First-principles data

| crystal | system | functional | remark | result |
|---|---|---|---|---|
| SiOCH model surface of methylated a-SiO2 (2.8 Si-CH3/nm², 1.4 OH/nm²) | reaction O-H* + SiHCl3 → O-SiHCl2* + HCl, 1.45 nm² supercell, gas pressure 10 Pa | transition-state theory on ωB97M-V//r²SCAN+rVV10 | r2SCAN+rVV10 missed its lab check on sticking probabilities; a higher saddle may lie on the way; one patch of a glass that a learned potential made; the slab may have a lower form | Arrhenius activation energy of the reaction from the adsorbed state (250 °C) 0.93 eV; log10 of the rate constant of the reaction from the adsorbed state in s⁻¹ (250 °C) 2.3; log10 of the reverse rate constant in s⁻¹ (250 °C) -0.6; log10 of the reaction probability per collision (250 °C) -9.5 |
| bare (0001) face of ruthenium | reaction Ru(chd)(CO)3 → C9H7O3Ru* + H* (by C-H scission; Ru(chd)(CO)3 = tricarbonyl(1,3-cyclohexadiene)ruthenium) at a full inhibitor layer of butanethiol (bound by BuSH → C4H9S* + ½ H2; 5.7 per nm²), less one molecule per cell,, 1.57 nm² supercell, gas pressure 10 Pa | transition-state theory on optB88-vdW//r²SCAN+rVV10 | not checked against measurements; an unconfirmed saddle; with estimated vibrations | Arrhenius activation energy of the reaction from the adsorbed state (250 °C) 1.19 eV; log10 of the rate constant of the reaction from the adsorbed state in s⁻¹ (250 °C) -1.3; log10 of the reaction probability per collision (250 °C) -14.1 |
| amorphous Al2O3 surface bearing 7.2 OH groups per nm² | reaction O-H* + SnCl4 → O-SnCl3* + HCl, 1.11 nm² supercell, gas pressure 10 Pa | transition-state theory on optB88-vdW//r²SCAN+rVV10 | r2SCAN+rVV10 missed its lab check on sticking probabilities; one patch of a glass that a learned potential made; other bonds change too; the products lie above the transition state; the slab has a lower form | Arrhenius activation energy of the reaction from the adsorbed state (250 °C) 0.55 eV; log10 of the rate constant of the reaction from the adsorbed state in s⁻¹ (250 °C) 6.2; log10 of the reaction probability per collision (250 °C) -0.1 |
| bare W(110) | reaction Ru(EtCp)2 → C14H17Ru* + H* (by C-H scission; Ru(EtCp)2 = bis(ethylcyclopentadienyl)ruthenium) at a full inhibitor layer of butanethiol (bound by BuSH → C4H9* + S* + ½ H2; 2.7 per nm²), 1.48 nm² cell, gas at 10 Pa | transition-state theory on optB88-vdW//r²SCAN+rVV10 | not checked against measurements; an unconfirmed saddle; the inhibitors move aside, over an unknown barrier; with estimated vibrations | Arrhenius activation energy of the reaction from the adsorbed state (250 °C) 1.20 eV; log10 of the rate constant of the reaction from the adsorbed state in s⁻¹ (250 °C) 1.0; log10 of the reverse rate constant in s⁻¹ (250 °C) 5.4; log10 of the reaction probability per collision (250 °C) -7.5 |
| clean (100) surface of TiN | reaction MoOCl4 → MoOCl3* + Cl* at a full inhibitor layer of bis(dimethylamino)dimethylsilane (bound by SiMe2(NMe2)2 → SiC4H12N* + C2H6N*; 1.1 per nm²), 1.78 nm² supercell, gas pressure 10 Pa | transition-state theory on optB88-vdW//r²SCAN+rVV10 | not checked against measurements; with estimated vibrations | Arrhenius activation energy of the reaction from the adsorbed state (400 °C) 0.86 eV; log10 of the rate constant of the reaction from the adsorbed state in s⁻¹ (400 °C) 6.7; log10 of the reverse rate constant in s⁻¹ (400 °C) 12.6; log10 of the forward rate per site in s⁻¹, ignoring the reverse reaction (400 °C) 4.1 |
| a-Si3N4 with 4.3 NH2/nm² and 4.3 NH/nm² | reaction N-H* + IMe → N* and (IMe·H)* (IMe = 1,3-dimethylimidazol-2-ylidene), 1.16 nm² supercell, gas pressure 10 Pa | transition-state theory on ωB97M-V//r²SCAN+rVV10 | r2SCAN+rVV10 missed its lab check on sticking probabilities; its edge-sharing tetrahedra may be unusually reactive; one patch of a glass that a learned potential made; the slab has a lower form | Arrhenius activation energy of the reaction from the adsorbed state (250 °C) 0.54 eV; log10 of the rate constant of the reaction from the adsorbed state in s⁻¹ (250 °C) 6.0; log10 of the reverse rate constant in s⁻¹ (250 °C) 12.0; log10 of the forward rate per site in s⁻¹, ignoring the reverse reaction (250 °C) 2.7 |
| amorphous HfO2 with 6.7 OH per nm² | reaction O-H* + HfCp(NMe2)3 → O-Hf(C5H5)(NMe2)2* + HNMe2 (HfCp(NMe2)3 = (cyclopentadienyl)tris(dimethylamido)hafnium) at a full inhibitor layer of 2,2,6,6-tetramethyl-3,5-heptanedione (enol) (bound by Hthd + OH* → C11H19O2* + H2O; 1.7 per nm²), 1.19 nm² cell, gas at 10 Pa | transition-state theory on optB88-vdW//r²SCAN+rVV10 | not checked against measurements; from a constrained structure, not a true saddle; one patch of a glass that a learned potential made; with estimated vibrations | Arrhenius activation energy of the reaction from the adsorbed state (250 °C) 4.41 eV; log10 of the rate constant of the reaction from the adsorbed state in s⁻¹ (250 °C) -34.4; log10 of the reaction probability per collision (250 °C) -44.9 |
| bare Co(0001) | reaction Ru(tmm)(CO)3 → C7H5O3Ru* + H* (by C-H scission; Ru(tmm)(CO)3 = tricarbonyl(trimethylenemethane)ruthenium) at a full inhibitor layer of acetylacetone (enol) (bound by Hacac → C5H7O2* + ½ H2; 2.7 per nm²), less one molecule per cell,, 1.47 nm² cell, gas at 10 Pa | transition-state theory on optB88-vdW//r²SCAN+rVV10 | not checked against measurements; an unconfirmed saddle; the inhibitors move aside, over an unknown barrier; with estimated vibrations | Arrhenius activation energy of the reaction from the adsorbed state (250 °C) 0.89 eV; log10 of the rate constant of the reaction from the adsorbed state in s⁻¹ (250 °C) 4.2; log10 of the reaction probability per collision (250 °C) 0.0 |
| bare (111) face of copper | reaction C6H9* + H2 → hexyne + H* at a full inhibitor layer of 3-hexyne (bound by hexyne → C6H9* + ½ H2; 2.7 per nm²), 1.48 nm² supercell, gas pressure 10 Pa | transition-state theory on r²SCAN+rVV10 | this method missed its lab check on layers' densities and losses; a higher saddle may lie on the way | Arrhenius activation energy of the reaction from the adsorbed state (250 °C) 0.52 eV; log10 of the prefactor of the reaction from the adsorbed state in s⁻¹ (250 °C) 11.6; log10 of the rate constant of the reaction from the adsorbed state in s⁻¹ (250 °C) 6.7; log10 of the reverse rate constant in s⁻¹ (250 °C) -1.2; log10 of the reaction probability per collision (250 °C) -7.0 |